MgLa3O (space group Pmmm)
functional: HSE
bulk modulus: 47 GPa